Computed values

formula & space group & case & method & remark & result \\
\hline
α-Al2O3 & R-3c & Li on Al's site, charge -1, spin 1/2, about C1 symmetry, nucleus: O with 3 Al at 1.79 to 1.90 Å and 1 Li at 1.90 Å, 2.95 Å from the atom with the most spin & HSE06 hybrid DFT & - & isotropic ¹⁷O HFCC -2.52 MHz; ¹⁷O dipolar hyperfine coupling T (A∥ = a_iso + 2T) -3.67 MHz; e²qQ/h for ¹⁷O 2.88 MHz; asymmetry parameter of the electric-field-gradient (EFG) tensor 0.36; spin density integrated over the atom's Voronoi cell 0.019 electrons; net s-electron spin within the atom's projector augmented-wave sphere 0.001 electrons \\
HfO2 & Pca21 & Sc on Hf's site next to Ta on Hf's site, charge +1, spin 1/2, about C1 symmetry, nucleus: O with 3 Hf at 2.04 to 2.15 Å, 2.75 Å from the atom with the most spin & DD-PBE0 on HSE06 geometries & the electron may be partly the host's own & isotropic ¹⁷O HFCC -4.80 MHz; ¹⁷O dipolar hyperfine coupling T (A∥ = a_iso + 2T) -4.79 MHz; e²qQ/h for ¹⁷O 2.30 MHz; spin density integrated over the atom's Voronoi cell 0.025 electrons \\